[r2SCAN+rVV10] single CuInP2S6-type layer of CuInP2S6, with -2% strain applied biaxially, polarization flipped uniformly at constant lattice parameters (remark: not checked against measurements): switching barrier = 183.29 meV per 10-atom cell